Crystal	Case	Theory	Remark	Change in specific resistance relative to the clean grain boundary [fΩ m²]	Area-specific resistance [fΩ m²]	Mean electron reflectivity [%]	Ballistic Landauer conductance per unit area [×10¹⁵ S/m²]
Ag segregated at the fcc Ir Σ5 (310)[001] symmetric tilt GB	substitutional (Ir replaced), solute loading 4.28 atoms per nm²	r²SCAN + Landauer transport	this method missed its lab check on pure metals' clean boundaries; the solute changed the boundary's structure; may not be converged	0.024	0.813	62.4	0.7678